Simulation summary

According to DFT-PBE, the (11$\bar{2}$0) face of Cu$_3$Au in R$\bar{3}$m, #166 (film thickness 6.7 Å) (remark: doubtful: it includes the strain energy of another functional's geometry) has a surface energy σ of 1.5 J/m².
At the rev-vdW-DF2 level, TaSeTe in P$\bar{6}$m2, #187 (remark: doubtful) shows a DOS within ~0.4 eV of E$_F$ of 0.780 states/eV per atom.
At the DFT-r2SCAN level, NiRuGe$_2$ in P2$_1$, #4 (remark: doubtful) shows a DOS within ~0.2 eV of E$_F$ of 0.177 states/eV per atom.
At the DFT-r2SCAN level, Nb incorporated on the Ti sublattice in TiZrO$_4$ in I$\bar{4}$m2, #119 (-1% (001) epitaxial strain, dopant fraction 1/5) (remark: doubtful: it includes the strain energy of another functional's geometry) shows a substitution energy of 1.6 eV.